Crystal, Space group, Theory, Energy of mixing from Na2O and K2O in the P-3m1 structure [meV/atom]
ordered K₁.₅Na₀.₅O, #164, DFT-HSE06, 8.943